First-principles data

## Cu<sub>2</sub>NiO<sub>2</sub> in C2/c
r²SCAN+U results
calculated VBM–CBM gap: 0.92 eV

## BaMo2O7 in Cmc21
a learned potential, harmonic, on a structure that the potential relaxed and DFT didn't results
frequency of the softest zone-centre optic mode with a machine-learning interatomic potential (negative when imaginary): 26 cm⁻¹
maximum phonon frequency at Γ from a machine-learned interatomic potential (no NAC): 963 cm⁻¹
phonon ω<sub>min</sub> over cell-doubling q (ML potential, < 0 if imaginary): 7 cm⁻¹
frequency of the most unstable phonon mode with a machine-learned interatomic potential (negative, or 0 if all modes are stable): 0 cm⁻¹
MLIP maximum phonon frequency: 981 cm⁻¹
MLIP-predicted mean phonon wavenumber: 374 cm⁻¹

## NiCo<sub>2</sub>SnO<sub>6</sub> in R3
r²SCAN+U+rVV10 results
E<sub>form</sub>: -1.38 eV per atom

## CuCo<sub>2</sub>Se<sub>3</sub> in P3m1
r²SCAN+rVV10 results
volume: 17.1 Å^3/atom